DFT results

| Formula | Case | Functional | Remark | 0/-2 trap level above the valence band edge of amorphous InGaZnO$_{4}$ [eV] |
|---|---|---|---|---|
| O_i point defect near the interface of a-HfO$_{2}$ on a-InGaZnO$_{4}$ | 0.8 Å into the amorphous InGaZnO4 from interface 2, bonded to 1 Hf + 1 In + 1 O at charge +1, bonded to 1 Ga + 2 Hf at charge -2 | r2SCAN | one site in one model; one charge is only metastable; the glass itself may hold the carrier; includes a wider rearrangement of the stack; not converged with the cell's size; the same calculation in HSE06 missed its lab check | 1.72 |